{"formula": "wurtzite AlN", "sg": "P63mc", "case": "Zr on Al's site, charge 0, spin 1/2, about Cs symmetry, nucleus: Al with 4 N at 1.87 to 1.92 Å, 3.01 Å from the atom with the most spin", "xc": "HSE06", "quadrupole coupling eQVzz/h of ²⁷Al [MHz]": -2.64, "field-gradient asymmetry η": 0.45, "net spin on the atom (in its Voronoi cell) [electrons]": 0.013, "net s spin on the atom (in its PAW sphere) [electrons]": 0.003, "net d spin on the atom (in its PAW sphere) [electrons]": 0.004}
{"formula": "alpha-aluminium oxide", "case": "Irᵢ, charge 0, spin 1/2, about C1 symmetry, nucleus: Al with 6 O at 1.85 to 1.97 Å, 4.11 Å from the atom with the most spin", "xc": "r2SCAN on HSE06 geometries", "remark": "this charge is never the stable one", "quadrupole coupling eQVzz/h of ²⁷Al [MHz]": 1.81, "net spin on the atom (in its Voronoi cell) [electrons]": 0.006}